First-principles data

formula & method & remark & Si–Si separation in the transition state of the bond undergoing scission [Å] & net Bader charge of the adsorbate at the transition state [e] & zero-point energy correction to the forward activation energy [eV] \\
\hline
the reaction SiCl2SiCl3* → SiCl3* + SiCl2* on Ni/Si-terminated NiSi(010) (axes b < a < c) & rev-vdW-DF2 & the saddle has no imaginary mode on a rigid slab & 2.79 & -0.86 & -0.02 \\